Computed values

GaAs(110), with one OH on each top Ga and one H on each top As, gain peak (mostly the umbrella of CH3 bonded to Si) in the infrared difference spectrum (after less before, reacting groups only, field normal to the surface, 20 cm-1 line width) of the step O-H* + SiMe3(NMe2) → O-SiMe3* + HNMe2, 1.4 nm² cell by r2SCAN+rVV10 (remark: not checked against measurements; the product may have lower forms) → IR intensity increase ΔI per cell, as one line of the same peak height 12 km/mol
non-crystalline GaF3, ligand transfer F* + Hacac → acac* + HF, which hands acac to a top Ga atom (originally bonded to 5 F), 1.39 nm² cell by RPBE//r2SCAN+rVV10 (remark: r2SCAN+rVV10 missed its lab check on barriers; a lower path may exist; one site of one small amorphous model) → activation barrier from an intermediate 0.74 eV, ETS relative to the separated reactants 0.41 eV, reverse activation energy from an intermediate 0.29 eV
fluorinated monoclinic HfO2(-111) surface (18.3 F/nm²), surface Hf atom (bonded to 3 O and 3 F, and to Cl of the adsorbate; 2.1 Å below the adsorbate-free surface's top heavy atom) beside intact adsorbed TiCl4, coverage 0.76 per nm² by r2SCAN+rVV10 (remark: the surface is metastable, as it has a lower form; partly dissociated, with a bond stretched by over 18%; a bond of the surface opens) → minimum Hf–O bond length 1.96 angstrom, maximum Hf–O bond length 2.15 angstrom, minimum Hf–F bond length 2.07 angstrom, maximum Hf–F bond length 2.24 angstrom, r(Hf_surf–Cl_ads) 2.46 angstrom
3C-SiC (F-43m) with Be on 3.12% of the C sites (1.5×10²¹ cm⁻³), periodic array of neutral dopants, at the undoped r2SCAN lattice, site symmetry -42m, no spin-orbit coupling by TASK on r2SCAN geometries (remark: not checked against measurements; another form is close in energy, and other methods may prefer it; one dopant per cell can't show mixed charge states) → number of free carriers per dopant atom in the host bands 0.00
Si(100)-2×1 slab with the dangling bond of every dimer atom saturated by one H, reaction Si-H* + In(acac)3 → Si-In(acac)2* + Hacac (ligand exchange on a hydrogen-ended surface), 1.18 nm² cell by HSE06-D3(BJ)//r2SCAN+rVV10 with a ωB97M-V cluster correction (remark: not checked against measurements; crowded by its periodic images) → activation energy Ea measured from the adsorbed state 1.93 eV, energy of the transition state with respect to the infinitely separated reactants 1.02 eV, ΔE‡_rev (adsorbed products → TS) 1.73 eV, overall barrier for reaction and desorption, taken as the largest uphill energy difference from any earlier to any later state 1.93 eV
F-43m phase of AlP with C-for-P substitution at 6.25% of the P positions (doping level 1.5×10²¹ cm⁻³), periodic array of neutral dopants, at the undoped r2SCAN lattice, no spin-orbit coupling by LAK on r2SCAN geometries (remark: not checked against measurements) → energy shift on doping of the lowest component of the split conduction band minimum 0.072 eV, spectral weight of the lowest level formed by splitting of the conduction band edge Ec 66 %, change in energy on doping of the second-lowest level arising from the conduction band edge splitting 0.227 eV, spectral weight (split conduction band edge, 2nd-lowest level) 32 %
4H-SiC [P63mc, #186], B-Ga pair (B_C–Ga_Si), 4H polytype, charge -1, spin 1/2, on the hexagonal site of Si and the quasi-cubic site of C, about Cs symmetry, nucleus: Si with 3 C at 1.89 to 1.90 Å and 1 B at 1.91 Å, 1.91 Å from the atom with the most spin by PBEsol on HSE06 geometries → Voronoi spin population of the atom 0.014 electrons
Co50Ta50 (amorphous), melt-quenched, begun with parallel moments, atoms at rest, two spin channels in parallel by r2SCAN + Kubo-Greenwood on PBEsol geometries (remark: the same calculation in PBEsol missed its lab check on glasses; spin mixing could raise it; some moments ended antiparallel, which may not be the lowest order; this functional tends to overestimate metals' moments; a learned potential made the glass) → residual electrical resistivity ρ_res 163 μΩ·cm
amorphous In-Ga-Zn oxide (In:Ga:Zn = 1:3:6), O atom (bonded to 1 In, 1 Ga and 1 Zn; 3.98 Å from the defect) at an O vacancy with one H 2.3 Å away (charge -1; as H on metal; the missing O was bonded to 1 Ga and 3 Zn; the metals nearest to the vacant site are Ga at 1.5 Å, Zn at 1.7 Å, Zn at 1.7 Å, Zn at 2.6 Å and In at 3.4 Å) by HSE06 on r2SCAN geometries (remark: such values missed their lab check; a learned potential made the glass; metals trap two of the electrons, and in HSE06 such forms are almost never as stable as charge +1) → electric quadrupole coupling constant C_Q of the O-17 nucleus 3.95 MHz
non-polar orthorhombic (Pbcn) HfO2 with C on 1.56% of the anion sites and compensating vacancies on 1.56% of the O sites, stress-free, Hf32CO62 cell by r²SCAN (remark: not checked against measurements) → energy relative to the polar o-phase (Pca2_1) 49.2 meV per formula unit
Ir_Al in NiAl(100) (Al termination, depth 2.9 Å) by r2SCAN+rVV10 on rescaled rev-vdW-DF2 geometries (remark: the same calculation in rev-vdW-DF2 missed its lab check on pure metals) → segregation energy ΔE_seg referenced to a like site 5.7 Å beneath the surface (negative values favour this site) -0.69 eV
O diffusion along the Σ19 (116)[1-10] symmetric tilt grain boundary in bcc W by PBEsol (remark: the same calculation in r2SCAN missed its lab check) → Em of interstitial O along [1-10] 0.97 eV, Em of interstitial O along [33-1] 3.33 eV
atomic F adsorbed on Al-terminated Al3Ta(110) precovered with 9.3 C per nm², 1.4 nm² cell by RPBE//rev-vdW-DF2 (remark: the same calculation in rev-vdW-DF2 missed its lab check on clean surfaces; the surface itself rearranges; the layer rearranges into a lower form than its reference; the search may have missed a lower arrangement of the layer; may include a further rebuilding of the surface) → energy of adsorption (negative = exothermic) -6.36 eV, coverage-induced change in adsorption energy from the clean surface (positive if weaker) -1.24 eV
bare InAs(110), C atom (in C2H5Zn; bonded to 2 H, C and Zn) of the adsorbed product of the step ZnEt2 → ZnEt* + Et*, coverage 0.64 per nm² by r2SCAN on r2SCAN+rVV10 geometries (remark: the product may have lower forms) → initial-state Bader charge of C (no core hole) -0.25 e, final-state Bader charge of C, including the core-hole charge -1.15 e, number of electrons gained by the adsorbate on core-hole formation from Bader analysis, which overestimates the charge transfer 0.35
amorphous Ga-Zn oxide (Ga:Zn = 1:1), O atom (bonded to 3 Zn at 1.90 to 1.95 Å), defect-free, quenched sample 5 by r2SCAN with semicore states (remark: such values missed their lab check; a learned potential made the glass) → electric quadrupole coupling constant C_Q of the O-17 nucleus 2.60 MHz
non-crystalline ZrSiO4, reaction Si-O + H2 → Si-H + H-O of one molecule with one Si-O bond, at one 1.61 Å bond picked for a low transition state, with the attacked Si bonded to 4 O, and the leaving O to 1 Si and 1 Zr at an angle of 126° to the bond by rev-vdW-DF2 on r2SCAN+rVV10 geometries (remark: barely checked against measurements; a learned potential made the glass; other bonds change too; probably about 0.2 eV too low, to judge by coupled cluster on molecules; the search is unsure in glasses with a metal; the attacked bond doesn't fully break) → relative TS energy ΔETS (w.r.t. the gas-phase reactant and guest-free glass) 1.36 eV, barrier to reaction from the molecule's energetically most favourable state beside the bond 1.35 eV